Formula & Space group & Theory & Remark & Magnetization M [Bohr magnetons per atom] \\
\hline
SrFe₂O₃(OH)₂·9H₂O & P-1, No. 2 & r2SCAN+rVV10 & - & 0.00 \\
BiGaO₂ & Ibam, No. 72 & r2SCAN+rVV10 & - & 0.00 \\
Sb₂B₄O₈(C₂O₄) & C2/c, No. 15 & r2SCAN+rVV10 & - & 0.00 \\
Mn3Zn2Ge5 & Cmcm & r2SCAN & the magnetic order is undecided & 0.67 \\
Fe₇(BF₄)₂F₁₉ & R-3, No. 148 & r2SCAN+U & - & 0.14 \\
PbMnZrO₅ & R-3, No. 148 & r2SCAN+U+rVV10 & the magnetic order is undecided & 0.38 \\
zinc-blende MnSe & F-43m & r2SCAN+rVV10 & - & 0.00 \\
Ca₃FeO₅ & P6₃/mmc, No. 194 & r2SCAN & the magnetic order is undecided & 0.00 \\